First-principles data

[ωB97X-D3(BJ)] product complex of the gas-phase ligand exchange Ni(CH2CHCH2)Cp + SiCl(CH3)3 → NiCpCl + Si(CH2CHCH2)(CH3)3, singlet state: length of the Ni–C bond that is cleaved in the reaction = 2.03 angstrom, Mayer bond order (MBO) of the Ni–C bond cleaved during the reaction = 1.17, length of the Si–Cl bond that is cleaved in the reaction = 4.09 angstrom, Mayer bond order (MBO) of the Si–Cl bond cleaved during the reaction = 0.00, Ni–Cl separation for the bond created by the reaction = 2.17 angstrom, Ni-Cl Mayer bond order (bond formed by the reaction) = 0.85
[ωB97X-D3(BJ)] transition state of the gas-phase ligand exchange Ni(CH2CHCH2)Cp + SiH(CH3)3 → NiHCp + Si(CH2CHCH2)(CH3)3, singlet pathway: distance between the Ni and C atoms of the bond being broken = 2.05 angstrom, Mayer bond order of the breaking Ni–C bond = 0.44, distance between the Si and H atoms of the bond being broken = 2.32 angstrom, Mayer bond order of the breaking Si–H bond = 0.16, bond-forming Ni···H distance = 1.44 angstrom, Mayer bond order (MBO) of the Ni–H bond being formed = 0.80
[ωB97X-D3(BJ)] the product complex of the gas-phase protolysis NiCp2 + PH3 → Ni(PH2)Cp + CpH, triplet: length of the Ni–C bond that is cleaved in the reaction = 2.53 angstrom, Mayer bond order (MBO) of the Ni–C bond cleaved during the reaction = 0.36, length of the H–P bond that is cleaved in the reaction = 4.88 angstrom, Mayer bond order (MBO) of the H–P bond cleaved during the reaction = 0.00, Ni–P separation for the bond created by the reaction = 2.26 angstrom, Ni-P Mayer bond order (bond formed by the reaction) = 1.00
[ωB97X-D3(BJ)] transition state of the gas-phase protolysis Ni(CH2CHCH2)Cp + HBr → Ni(CH2CHCH2)Br + CpH, singlet pathway: distance between the Ni and C atoms of the bond being broken = 2.12 angstrom, Mayer bond order of the breaking Ni–C bond = 1.74, distance between the H and Br atoms of the bond being broken = 1.87 angstrom, Mayer bond order of the breaking H–Br bond = 0.43, bond-forming Ni···Br distance = 3.57 angstrom, Mayer bond order (MBO) of the Ni–Br bond being formed = 0.06
[ωB97X-D3(BJ)] gas-phase ligand exchange Ni(EtCp)2 + Al(CH3)3 → Ni(EtCp)(CH3) + Al(EtCp)(CH3)2: length of the reacting Ni–C bond in the first reactant = 2.18 angstrom, Mayer bond order in reactant 1 of the Ni–C bond involved in the reaction = 1.85, Hirshfeld partial charge on the Ni atom of the first reactant = 0.22 e, bond distance d(Al–C) (reactant 2, reacting bond) = 1.96 angstrom, Al–C Mayer bond order in the second reactant (reacting bond) = 1.05, Hirshfeld charge on Al in the second reactant = 0.59 e
[ωB97X-D3(BJ)] product complex of the gas-phase protolysis Ni(EtCp)2 + CH3OH → Ni(CH3O)(EtCp) + EtCpH, triplet; EtCpH: 1-ethylcyclopentadiene: length of the Ni–C bond that is cleaved in the reaction = 2.49 angstrom, Mayer bond order (MBO) of the Ni–C bond cleaved during the reaction = 0.40, length of the H–O bond that is cleaved in the reaction = 4.59 angstrom, Mayer bond order (MBO) of the H–O bond cleaved during the reaction = 0.00, Ni–O separation for the bond created by the reaction = 1.81 angstrom, Ni-O Mayer bond order (bond formed by the reaction) = 0.89
[ωB97X-D3(BJ)] transition state of the gas-phase protolysis Ni(CH2CHCH2)Cp + (CH3)2NNH2 → Ni(CH3N(CH3)NH)Cp + CH3CHCH2, singlet pathway: distance between the Ni and C atoms of the bond being broken = 2.04 angstrom, Mayer bond order of the breaking Ni–C bond = 0.98, distance between the H and N atoms of the bond being broken = 1.38 angstrom, Mayer bond order of the breaking H–N bond = 0.34, bond-forming Ni···N distance = 1.88 angstrom, Mayer bond order (MBO) of the Ni–N bond being formed = 0.73